Simulation summary

## ZnCdSeTe (Pmm2), ε_[010] = +1%, uniaxial
PBE+D4 results
cell volume per atom: 28.8 Å3/atom

## Ta3AlC2 (P63/mmc), -2.25% strain along the [0001] axis, no transverse cell relaxation
SevenNet-l3i5 (machine-learned potential) results
energy relative to the unstrained structure: 6.393 meV atom⁻¹
uniaxial stress (tension positive): -6.851 GPa